Simulation summary

PBE run on scandium aluminum nitride Sc₅AlN₆ (space group C2/m), (001) in-plane biaxial strain of -1.5%, no out-of-plane cell relaxation (remark: doubtful: the gap is so narrow that the bands may be crossed or inverted) finished: theoretical smallest valence-to-conduction band gap at the same k-point = 0.815 eV
LAK run on bcc Fe (space group Im-3m) finished: total magnetic moment per atom = 2.68 μB per atom; vs experiment: saturation moment per atom 2.2 μB (bcc)